Calculated properties

* scandium nickel borocarbide (ScNi₂B₂C) [#139], (100) surface, 6.7 Å thick: DFT (LDA) electron work function 4.6 eV
* CaLa₂Cu₄Si₄ [#71], neutral La_Cu (4-fold site), 33-atom supercell: DFT-r2SCAN average outward relaxation of the first-neighbor shell around the defect 0.328 Å, largest displacement magnitude among host-lattice atoms 0.363 Å
* Mg₄La₂IrRh [#38], Li_Mg (next to 2 Ir, 5 La, 4 Mg and 1 Rh), substituted fraction x = 1/12: DFT-r2SCAN length of lattice vector a 8.422 Å, b lattice parameter 4.242 Å, cell parameter along the c axis 10.24 Å, average bond length at the dopant site (12 nearest neighbors) 3.186 Å, lattice volume change on a per-atom basis -0.369 %
* La₂AgCu₃As₄ [#115], neutral V_As (site 1 of 3), 30-atom supercell: DFT-r2SCAN average outward relaxation of the first-neighbor shell around the defect 0.051 Å, largest displacement magnitude among host-lattice atoms 0.274 Å
* In3Ga3AlSb7 [Cm], Cd substituting for In (site 2 of 3), 1 in 9: DFT-PBEsol substitutional energy 0.4 eV
* monoclinic lanthanum tantalate, Sn_Ta, 12.5% Sn-doped: N12 net spin magnetisation per cell 1.001 μ_B, maximum local spin moment 0.413 μ_B
* WRu₂ (001) [#141], 5.9 Å thick: DFT-PBEsol DOS within ~0.2 eV of EF 1.164 states/eV per atom
* Mg3YCu8 [Cm], neutral Mg-on-Cu antisite (site 4 of 4), 36-atom cell: DFT-HSE06 DOS within ~0.4 eV of EF 0.385 states/eV per atom
* MgCu2P2O8 [P1], neutral Cu vacancy (site 2 of 2), 26-atom cell: DFT-r2SCAN net spin magnetisation per cell 1 μ_B, maximum local spin moment 0.831 μ_B
* MgSnAt₄ [#12], isolated sheet, 2 layers thick: rVV10 calculated smallest valence-to-conduction band gap at the same k-point 1.878 eV
* Nb8AgAu23 [I4mm]: rev-vdW-DF2 DOS within ~0.4 eV of EF 0.552 states/eV per atom
* Mg₃IrZn₈ [#8], neutral V_Zn (site 2 of 4), pure-element reservoirs, 36-atom supercell: r2SCAN+SOC (remark: doubtful: it includes the strain energy of another functional's geometry) defect formation energy 0.8 eV
* Nb2MoSe4Te2 [P3m1], Ta substituting for Nb (site 2 of 2), 25% Ta: DFT-HSE06 maximum local spin moment 0.733 μ_B
* Ga₄P₂AsSb [#6], Si_As, substituted fraction x = 1/4: DFT-HSE06 calculated widest DOS gap near the Fermi level EF 0.505 eV, calculated energy separation between the highest filled and lowest empty states 0.000 eV
* TiNbO₄ (100) [#51], 7.8 Å thick: DFT (LDA) magnetic moment 0.1 μ_B/atom
* Cu2ZnBr4 [P-42m]: PET-OMat-S+D3(BJ) (machine-learned potential) stiffness matrix element C44 18.83 GPa, Poisson's ratio from the Hill-averaged bulk and shear moduli 0.336, longitudinal acoustic velocity (polycrystalline average) 3.049 km/s, vt (polycrystal) 1.514 km/s, Debye temperature derived from elastic moduli 174.5 K
* YFePdSi2 [I-4m2]: PBEsol+DMFT highest long-lived on-site d-electron moment in the paramagnetic (PM) phase 0.587 μ_B, instantaneous d-shell moment (maximum over sites) 1.803 μ_B, ratio of the quasiparticle effective mass to the band mass 1.443
* ScGeSe (100) [#129], 9.2 Å thick: DFT-PBEsol electron work function 4.3 eV
* Ba₅CaAs₆ [#38]: PET-OMat-S (machine-learned potential) vt (polycrystal) 1.844 km/s, Debye temperature derived from elastic moduli 186.6 K
* FePt₃ [#123]: DFT-PBEsol DOS within ~0.4 eV of EF 0.926 states/eV per atom, maximum local spin moment 3.302 μ_B; vs measured: FePt3 (phase not stated): ordered moment = 3.3 μB (for Fe)
* In7Sn3 [P63mc], Mg substituting for In (6-fold site), 1 in 28: DFT-HSE06 substitutional energy -0.3 eV
* Ni₆AuAg₃In₂ [#156]: DFT-PBEsol volume per atom 15 Å^3/atom
* Sc₁₅TaPt₄Pd₈Zn₄ [#160]: DFT-PBEsol DOS within ~0.4 eV of EF 0.771 states/eV per atom
* Ag₄Cu₅ [#12]: PET-OMat-S (machine-learned potential) Hill shear modulus 26.68 GPa, Hill-averaged Young's modulus 74.05 GPa, Poisson's ratio from the Hill-averaged bulk and shear moduli 0.388, longitudinal acoustic velocity (polycrystalline average) 3.906 km/s, vt (polycrystal) 1.673 km/s, Debye temperature derived from elastic moduli 230.8 K